With PBEsol, we obtain for the (101) MoSi2-type PdTi2 surface (8.8 Å thick) a surface energy per unit area of 2.25 J m⁻².
With vdW-DF2, we obtain for the (100) Al5AuPtSr surface (Imm2, orthorhombic) (10.3 Å thick) (remark: doubtful: it includes the strain energy of another functional's geometry) a surface energy per unit area of 0.87 J m⁻².
With LDA, we obtain for the (100) surface of NaSr3Sb2H (Immm) (11.8 Å film) (remark: doubtful: it includes the strain energy of another functional's geometry) a surface energy per unit area of 1.03 J m⁻².
With r2SCAN, we obtain for the (001) surface of Mn3P (Cmcm) (6.9 Å film) (remark: not the ground state) a surface energy per unit area of 1.22 J m⁻².
Calculations on the (001) MnPd10 surface (C2/m, monoclinic) (17.7 Å thick) with GAM (remark: doubtful: it includes the strain energy of another functional's geometry) yield a surface energy per unit area of 2.17 J m⁻².
With PBEsol, we obtain for the (100) Mg2N2Zn surface (I4/mmm, tetragonal) (9.4 Å thick) a surface energy per unit area of 1.67 J m⁻².
Calculations on the (10-10) Mg3Rh2RuSn3 surface (P-62m, hexagonal) (19.5 Å thick) with r2SCAN+D3(BJ)-ATM yield a surface energy per unit area of 1.52 J m⁻².
Calculations on the (11-20) Al3As2InSb2 surface (R3m, rhombohedral) (6.4 Å thick) with MACE-MPA-0+D3(BJ) (machine-learned potential) yield a surface energy per unit area of 0.69 J m⁻².
With rev-vdW-DF2, we obtain for the (101) surface of Sc2HfIn3 (P4/mmm) (9.2 Å film) (remark: doubtful: it includes the strain energy of another functional's geometry) a surface energy per unit area of 1.44 J m⁻².
Calculations on the (11-20) AlCu2 surface (P-3m1, trigonal) (8.2 Å thick) with HSE06 (remark: doubtful: it includes the strain energy of another functional's geometry) yield a surface energy per unit area of 1.37 J m⁻².
Calculations on the (110) CuMo surface (P4/mmm, tetragonal) (9.1 Å thick) with HSE06 (remark: doubtful: it includes the strain energy of another functional's geometry) yield a surface energy per unit area of 2.45 J m⁻².
Calculations on the (010) Ba2CI2N2 surface (C2/m, monoclinic) (9.5 Å thick) with PBEsol yield a surface energy per unit area of 0.27 J m⁻².
Calculations on the (110) NiSe2 surface (I41/amd, tetragonal) (9.7 Å thick) with PBEsol yield a surface energy per unit area of 0.48 J m⁻².
With PBEsol, we obtain for the (110) KSe3Tl surface (Cmc21, orthorhombic) (12.0 Å thick) a surface energy per unit area of 0.23 J m⁻².
With HSE06, we obtain for the (100) CoCu5Ni4 surface (C2/m, monoclinic) (12.4 Å thick) (remark: doubtful: it includes the strain energy of another functional's geometry) a surface energy per unit area of 1.31 J m⁻².
Calculations on the (11-20) Br3CsNi surface (P63/mmc, hexagonal) (11.1 Å thick) with LDA (remark: doubtful: it includes the strain energy of another functional's geometry) yield a surface energy per unit area of 0.24 J m⁻².